Simulation summary

| Formula | Space group | Method | abs(C$_Q$) for Mg [MHz] | Position of the highest-frequency peak in the magnesium NQR spectrum [MHz] | Electric field gradient (EFG) V$_{zz}$ at cobalt nuclei [×10²¹ V/m²] | EFG asymmetry parameter η at the Co site | abs(C$_Q$) for Co [MHz] | Position of the highest-frequency peak in the cobalt NQR spectrum [MHz] |
|---|---|---|---|---|---|---|---|---|
| Co$_2$MgBaF$_8$ | P-1 | r2SCAN+U | 5.44 | 1.46 | 6.50 | 0.74 | 66.0 | 13.3 |